According to DFT (LDA), WRuIr2O8 (Cmm2) (+3% uniaxial strain along [100]) has a mean density of states in a window of roughly ±0.4 eV centred on E<sub>F</sub> of 0.496 states/eV per atom.
At the rev-vdW-DF2 level, MgCu<sub>5</sub>O<sub>6</sub> (P4mm) (pressurized to 3 GPa) shows a mean density of states in a window of roughly ±0.4 eV centred on E<sub>F</sub> of 0.418 states/eV per atom.
According to DFT-HSE06, IrSnTe4 (C2/m) (P2/m order with 0% unlike pairs) has a mean density of states in a window of roughly ±0.4 eV centred on E<sub>F</sub> of 0.354 states/eV per atom.
At the r²SCAN+D3(BJ) level, YSe<sub>5</sub> (Cmcm) shows a mean density of states in a window of roughly ±0.4 eV centred on E<sub>F</sub> of 0.464 states/eV per atom.
According to N12, HfZrSe2Te2 (P-3m1) (+1% biaxial strain in the (0001) plane, other dimensions held) has a mean density of states in a window of roughly ±0.4 eV centred on E<sub>F</sub> of 0.244 states/eV per atom.
At the DFT-PBEsol level, Pt<sub>5</sub>Ni (P4/mmm) (AFM, alternating (100) planes) shows a mean density of states in a window of roughly ±0.4 eV centred on E<sub>F</sub> of 1.577 states/eV per atom and a highest spin moment of any atom of 0.000 μB.
According to DFT-PBEsol, MoPd<sub>2</sub> (I4/mmm) has a mean density of states in a window of roughly ±0.4 eV centred on E<sub>F</sub> of 0.753 states/eV per atom.
According to DFT (LDA), Mn<sub>2</sub>Ga<sub>3</sub> (P-3m1) (nonmagnetic calculation) has a mean density of states in a window of roughly ±0.4 eV centred on E<sub>F</sub> of 1.258 states/eV per atom.
At the DFT-PBEsol level, Ta<sub>6</sub>W<sub>5</sub>Nb (Immm) ((001) in-plane biaxial strain of -0.5%) shows a mean density of states in a window of roughly ±0.4 eV centred on E<sub>F</sub> of 0.838 states/eV per atom, an E(ε) − E(0) of 0.868 meV/atom and an average of the two in-plane principal stresses (tension taken as positive) of -1.652 GPa.
According to DFT-r2SCAN, Fe2Co7Pt3 (Cm) (-2% biaxial strain in the (001) plane) has a mean density of states in a window of roughly ±0.4 eV centred on E<sub>F</sub> of 0.805 states/eV per atom, a DOS spin polarization near E<sub>F</sub> of -65.69 % and a highest spin moment of any atom of 2.980 μB.
According to DFT-r2SCAN, ScCo<sub>2</sub>C (P6<sub>2</sub>22) (+2.4% [1-100] uniaxial strain, lateral dimensions fixed) has a mean density of states in a window of roughly ±0.4 eV centred on E<sub>F</sub> of 0.845 states/eV per atom, an E(ε) − E(0) of 6.255 meV/atom and a uniaxial stress (tension positive) of 7.213 GPa.
At the r²SCAN+SOC level, SrCa<sub>5</sub>Pt<sub>3</sub>Li<sub>3</sub> (Cm) (pressurized to 0.5 GPa) (remark: doubtful: the average over energy may be far from the value at the Fermi level itself, and can even change the other way) shows a mean density of states in a window of roughly ±0.4 eV centred on E<sub>F</sub> of 0.522 states/eV per atom.
At the DFT-PBEsol level, TiPt<sub>9</sub>Cu<sub>2</sub> (I4/mmm) (I4/mmm-ordered, unlike-pair fraction 56%) shows a mean density of states in a window of roughly ±0.4 eV centred on E<sub>F</sub> of 0.866 states/eV per atom and an energy relative to the P4/mmm ordering of -3.381 meV/atom.
At the DFT-PBEsol level, Cu<sub>3</sub>As<sub>2</sub>O<sub>8</sub> (P-1) (-1.5% [100] uniaxial strain) (remark: not the ground state) shows a mean density of states in a window of roughly ±0.4 eV centred on E<sub>F</sub> of 0.271 states/eV per atom, a DOS spin polarization near E<sub>F</sub> of 12.11 %, a highest spin moment of any atom of 0.528 μB, an E(ε) − E(0) of 0.660 meV/atom and a uniaxial stress (tension positive) of -1.113 GPa.
At the rev-vdW-DF2 level, Hf2S3Te (C2/m) (-1% uniaxial strain along [010]) shows a mean density of states in a window of roughly ±0.4 eV centred on E<sub>F</sub> of 0.181 states/eV per atom, an E(ε) − E(0) of 0.891 meV/atom and a uniaxial stress (tension positive) of -0.893 GPa.
At the DFT-HSE06 level, V2CrRu9 (P4/mmm) shows a mean density of states in a window of roughly ±0.4 eV centred on E<sub>F</sub> of 0.843 states/eV per atom.
According to r²SCAN-L, SrCaPt6Ga4 (P6/mmm) (remark: doubtful) has a mean density of states in a window of roughly ±0.4 eV centred on E<sub>F</sub> of 0.248 states/eV per atom.
According to WC, SrCa<sub>2</sub>Cu<sub>9</sub> (R-3m) ((0001) in-plane biaxial strain of -1%) has a mean density of states in a window of roughly ±0.4 eV centred on E<sub>F</sub> of 0.444 states/eV per atom.
At the MS-B86bl level, BAl<sub>6</sub>As<sub>6</sub>Sb (R3m) (cell parameters taken from BAl<sub>6</sub>P<sub>6</sub>Sb) shows a mean density of states in a window of roughly ±0.4 eV centred on E<sub>F</sub> of 0.061 states/eV per atom.
At the DFT-PBEsol level, Fe<sub>6</sub>AlSnC<sub>2</sub> (I4/mmm) shows a mean density of states in a window of roughly ±0.4 eV centred on E<sub>F</sub> of 1.159 states/eV per atom, a DOS spin polarization near E<sub>F</sub> of -12.51 % and a highest spin moment of any atom of 0.150 μB.
At the GAM level, TaCrFe4 (#164) (on the lattice of TaMoFe4) shows a mean density of states in a window of roughly ±0.4 eV centred on E<sub>F</sub> of 1.049 states/eV per atom, a DOS spin polarization near E<sub>F</sub> of 18.73 % and a highest spin moment of any atom of 2.617 μB.
According to SCAN+rVV10, SiSb<sub>2</sub>Te<sub>4</sub> (R3m) (R3m-ordered, unlike-pair fraction 10%) has a mean density of states in a window of roughly ±0.4 eV centred on E<sub>F</sub> of 0.375 states/eV per atom.
According to SCAN, MgCu<sub>2</sub>O<sub>3</sub> (Pmmn) ([100], [001] shear strain component = +1.5%) has a mean density of states in a window of roughly ±0.4 eV centred on E<sub>F</sub> of 0.348 states/eV per atom.
At the HISS level, Hf<sub>3</sub>Zr<sub>2</sub>NbN<sub>6</sub> (P3m1) shows a mean density of states in a window of roughly ±0.4 eV centred on E<sub>F</sub> of 0.211 states/eV per atom.
According to DFT-PBEsol, Ca<sub>4</sub>Ir<sub>4</sub>Si<sub>3</sub>Ge (R3) has a mean density of states in a window of roughly ±0.4 eV centred on E<sub>F</sub> of 0.567 states/eV per atom.
According to BEEF-vdW, OsSn<sub>2</sub> (Fmmm) has a mean density of states in a window of roughly ±0.4 eV centred on E<sub>F</sub> of 0.691 states/eV per atom.
According to r²SCAN+D3(BJ), W2VSnS8 (Imm2) (-2.25% biaxial strain in the (010) plane, other dimensions held) has a mean density of states in a window of roughly ±0.4 eV centred on E<sub>F</sub> of 0.204 states/eV per atom, a DOS spin polarization near E<sub>F</sub> of 32.82 %, a highest spin moment of any atom of 1.252 μB, an E(ε) − E(0) of 15.02 meV/atom and an average of the two in-plane principal stresses (tension taken as positive) of -5.886 GPa.
According to r²SCAN+SOC, Cu4PbSiS4Se2 (Cm, monoclinic) has a mean density of states in a window of roughly ±0.4 eV centred on E<sub>F</sub> of 0.315 states/eV per atom.
According to DFT (LDA), WVO<sub>4</sub> (I4<sub>1</sub>md) has a mean density of states in a window of roughly ±0.4 eV centred on E<sub>F</sub> of 0.414 states/eV per atom.
According to DFT-HSE06, La<sub>8</sub>W<sub>2</sub>Te<sub>4</sub>SeS (C2/m) (cell parameters taken from La<sub>8</sub>Sb<sub>2</sub>Te<sub>4</sub>SeS) has a mean density of states in a window of roughly ±0.4 eV centred on E<sub>F</sub> of 0.488 states/eV per atom.
At the DFT-PBEsol level, AuZnAs (P-42m) (remark: doubtful) shows a mean density of states in a window of roughly ±0.4 eV centred on E<sub>F</sub> of 0.330 states/eV per atom and an energy relative to the F-43m ordering of 11.42 meV/atom.
At the AM05 level, SrCr<sub>7</sub>O<sub>12</sub> (Im-3) shows a mean density of states in a window of roughly ±0.4 eV centred on E<sub>F</sub> of 0.477 states/eV per atom, a DOS spin polarization near E<sub>F</sub> of 99.80 % and a highest spin moment of any atom of 2.465 μB.